Formula & Space group & Case & Method & Remark & Result \\
\hline
Ni2 Ru5 Si4 & P3m1 & in the Ru$_{5}$Ni$_{2}$Ge$_{4}$ lattice & DFT (r2SCAN) & - & mean distance to the nearest neighbour 2.475 Å; mean distance from the Si site to its first shell of neighbours 2.636 Å \\
ZrSn3S7Te & P3m1 & +1.6% uniaxial strain along [1-100], other dimensions held & r2SCAN+rVV10 & - & mean distance to the nearest neighbour 2.611 Å; shortest distance from Sn to its first shell of neighbours 2.585 Å; longest distance from Sn to its first shell of neighbours 2.617 Å \\
Ni1 Sr3 & P6$_{3}$22 & in the Sr$_{3}$Pt lattice & DFT (r2SCAN) & - & mean distance to the nearest neighbour 3.007 Å; mean distance from the Ni site to its 6 nearest neighbours 3.007 Å \\
FeSi-type PtAl & - & -2.4% strain along the [001] axis, no transverse cell relaxation & DFT (r2SCAN) & - & mean distance to the nearest neighbour 2.554 Å; shortest distance from Pt to its first shell of neighbours 2.554 Å; longest distance from Pt to its first shell of neighbours 2.608 Å \\
Al2 Mn1 Nb1 Pt4 & P4/mmm & in the CrMnPt$_{4}$Al$_{2}$ lattice & DFT (PBEsol) & - & mean distance to the nearest neighbour 2.647 Å; mean distance from the Nb site to its 12 nearest neighbours 2.768 Å \\
Ga1 Ni6 Ti1 & P4/mmm & sheared by +5.4% between the [100] and [001] axes & DFT (r2SCAN) & - & mean distance to the nearest neighbour 2.432 Å; shortest distance from Ti to its first shell of neighbours 2.451 Å; longest distance from Ti to its first shell of neighbours 2.579 Å \\
YbMnSb2 & P4/nmm & spins 90° spiral & DFT (PBEsol) & - & mean distance to the nearest neighbour 2.859 Å \\
O3 Sc4 & I4/mmm & in the Y$_{4}$O$_{3}$ lattice & DFT (r2SCAN) & - & mean distance to the nearest neighbour 2.376 Å; mean distance from the Sc site to its first shell of neighbours 2.415 Å \\
Al2 Co2 Pt1 Ti1 & Amm2 & in the TiCo$_{2}$NiAl$_{2}$ lattice & DFT (r2SCAN) & - & mean distance to the nearest neighbour 2.451 Å; mean distance from the Pt site to its 8 nearest neighbours 2.540 Å \\
Ag1 Ca1 Sb1 & Pnma & +1.5% equibiaxial strain in (001), other strain components zero & hybrid DFT (HSE06) & - & mean distance to the nearest neighbour 2.998 Å; shortest distance from Sb to its first shell of neighbours 2.887 Å; longest distance from Sb to its first shell of neighbours 3.336 Å \\
Co2 Mn3 Ni4 Pt3 & P2/m & sheared by +3.38% between the [100] and [010] axes & DFT (PBEsol) & - & mean distance to the nearest neighbour 2.519 Å; shortest distance from Pt to its first shell of neighbours 2.523 Å; longest distance from Pt to its first shell of neighbours 2.663 Å \\
Pb2CdSnSe2S2 & Pm & - & DFT (r2SCAN) & doubtful: the cell may not be fully relaxed & mean distance to the nearest neighbour 2.872 Å; shortest distance from Pb to its first shell of neighbours 2.908 Å; longest distance from Pb to its first shell of neighbours 3.165 Å \\